DFT results

formula, space group, case, theory, remark, result
cubic B1 N1, No. 216, "C_B, each chemical potential set to the energy per atom of the pure element", r²SCAN with HSE06 band edges, not checked against measurements, defect formation energy at mid-gap 4.51 eV; ground-state defect charge for EF − EV = Eg/2 1 e
cubic SrTiO3, Pm-3m, "interstitial As, with the pure elements as reservoirs", r²SCAN with HSE06 band edges, a lower state may be missing; not checked against measurements, defect formation energy at mid-gap 3.28 eV; ground-state defect charge for EF − EV = Eg/2 3 e
tetragonal perovskite PbTiO3, -, "Na_Pb, each chemical potential set to the energy per atom of the pure element", rev-vdW-DF2 with HSE06 band edges, not checked against measurements, defect formation energy at mid-gap -1.10 eV; ground-state defect charge for EF − EV = Eg/2 -1 e
zinc blende GaAs, -, "Ru_Ga, each chemical potential set to the energy per atom of the pure element", r²SCAN with HSE06 band edges, not checked against measurements, defect formation energy at mid-gap 2.24 eV; ground-state defect charge for EF − EV = Eg/2 0.00 e
cubic Y2O3, No. 206, "Ti_Y, substitutional 8a site bonded to 6 O, mean bond length at the site 2.28 Å, atoms exchanged with the pure elemental phases", HSE, a hybrid suits this metal reservoir poorly; not checked against measurements, defect formation energy at mid-gap 1.29 eV; ground-state defect charge for EF − EV = Eg/2 1 e; ΔEf(q = +1) with the Fermi energy at the VBM -1.53 eV; ΔEf(q = 0) with the Fermi energy at the VBM 2.12 eV; ΔEf(q = -1) with the Fermi energy at the VBM 7.36 eV
beta-Ga2O3, -, "Fe_i, each chemical potential set to the energy per atom of the pure element", rev-vdW-DF2 with HSE06 band edges, a lower state may be missing; an unsure finite-size correction; not checked against measurements, defect formation energy at mid-gap 1.71 eV; ground-state defect charge for EF − EV = Eg/2 3 e
InSb-I, -, "Ta_i, each chemical potential set to the energy per atom of the pure element", r²SCAN+rVV10 with HSE06 band edges, an unsure finite-size correction; a lower state may be missing; not checked against measurements, defect formation energy at mid-gap 3.29 eV; ground-state defect charge for EF − EV = Eg/2 2 e
rutile TiO2, No. 136, "In_Ti, each chemical potential set to the energy per atom of the pure element", r²SCAN with HSE06 band edges, not checked against measurements, defect formation energy at mid-gap 5.48 eV; ground-state defect charge for EF − EV = Eg/2 -1 e
Cu2O, Pn-3m, "F on O's site, with the pure elements as reservoirs", rev-vdW-DF2 with HSE06 band edges, not checked against measurements, defect formation energy at mid-gap 0.24 eV; ground-state defect charge for EF − EV = Eg/2 -1 e
cassiterite (SnO2), -, "Ce_Sn, each chemical potential set to the energy per atom of the pure element", HSE, a hybrid suits this metal reservoir poorly; not checked against measurements, defect formation energy at mid-gap -4.79 eV; ground-state defect charge for EF − EV = Eg/2 0.00 e; ΔEf(q = 0) with the Fermi energy at the VBM -4.79 eV
triclinic ordered Hf0.5Zr0.5O2, No. 2, "S_O, chemically ordered alloy, 2i lattice site, neighbour shell of 1 Hf, 2 Zr and 1 O with mean radius 2.20 Å, atoms exchanged with the pure elemental phases", r²SCAN with HSE06 band edges, not checked against measurements, defect formation energy at mid-gap 5.06 eV; ground-state defect charge for EF − EV = Eg/2 0.00 e
α-Si3N4, -, "As_i, each chemical potential set to the energy per atom of the pure element", HSE, a lower state may be missing; not checked against measurements, defect formation energy at mid-gap 5.66 eV; ground-state defect charge for EF − EV = Eg/2 0.00 e; ΔEf(q = +3) with the Fermi energy at the VBM 0.25 eV; ΔEf(q = +2) with the Fermi energy at the VBM 0.96 eV; ΔEf(q = +1) with the Fermi energy at the VBM 2.95 eV; ΔEf(q = 0) with the Fermi energy at the VBM 5.66 eV
cubic CaF2, -, "As_i, each chemical potential set to the energy per atom of the pure element", r²SCAN with HSE06 band edges, a lower state may be missing; not checked against measurements, defect formation energy at mid-gap 5.94 eV; ground-state defect charge for EF − EV = Eg/2 2 e
alpha-quartz GeO2, No. 152, "In_Ge, each chemical potential set to the energy per atom of the pure element", rev-vdW-DF2 with HSE06 band edges, not converged with the cell's size; not checked against measurements, defect formation energy at mid-gap 2.48 eV; ground-state defect charge for EF − EV = Eg/2 -1 e
HfO2, Pca21, "Sr on Hf's site, with the pure elements as reservoirs", HSE, a hybrid suits this metal reservoir poorly; not checked against measurements, defect formation energy at mid-gap 4.19 eV; ground-state defect charge for EF − EV = Eg/2 -2 e; ΔEf(q = +2) with the Fermi energy at the VBM 6.66 eV; ΔEf(q = -1) with the Fermi energy at the VBM 9.20 eV; ΔEf(q = -2) with the Fermi energy at the VBM 10.26 eV
1T-HfS2, No. 164, "Zn_Hf, each chemical potential set to the energy per atom of the pure element", rev-vdW-DF2 with HSE06 band edges, not checked against measurements, defect formation energy at mid-gap 4.64 eV; ground-state defect charge for EF − EV = Eg/2 -2 e